Calculated properties

## AgBrH₃N (P2₁/m, #11), P_N, sublattice concentration 1/12
DFT-HSE06 results
calculated widest DOS gap near the Fermi level EF: 3.636 eV
calculated energy separation between the highest filled and lowest empty states: 3.636 eV

## Al₃AsGa₃P₅ (P2, #3)
DFT-HSE06 results
calculated widest DOS gap near the Fermi level EF: 2.146 eV
calculated energy separation between the highest filled and lowest empty states: 2.146 eV

## Al₂N₃Sc (P6̄m2, #187)
DFT (LDA) results
calculated widest DOS gap near the Fermi level EF: 2.264 eV
calculated energy separation between the highest filled and lowest empty states: 2.264 eV

## GeSi5C5Sn (P3)
DFT-HSE06 results
calculated widest DOS gap near the Fermi level EF: 2.585 eV
calculated energy separation between the highest filled and lowest empty states: 2.585 eV

## Cs₂S₄U (I4/mmm, #139), substitutional vanadium impurity at the U site, sublattice concentration 1/5
DFT-HSE06 results
remark: doubtful
calculated widest DOS gap near the Fermi level EF: 0.918 eV
calculated energy separation between the highest filled and lowest empty states: 0.918 eV

## Al₃N₇Sc₄ (Cm, #8), V_Sc⁰ (site 2 of 4), periodic cell with 42 atoms
DFT-HSE06 results
remark: doubtful: the moment doesn't fit the electron count, so bands are partly filled on this k-mesh
calculated widest DOS gap near the Fermi level EF: 1.076 eV
calculated energy separation between the highest filled and lowest empty states: 0.000 eV
net spin magnetization integrated over the cell: 0.750 μB
maximum local spin moment: 0.620 μB

## PS₃Zn, 2D slab
DFT-HSE06 results
calculated widest DOS gap near the Fermi level EF: 4.265 eV
calculated energy separation between the highest filled and lowest empty states: 4.265 eV

## AuClCsRb (R3m, #160)
DFT (LDA) results
calculated widest DOS gap near the Fermi level EF: 2.648 eV
calculated energy separation between the highest filled and lowest empty states: 2.648 eV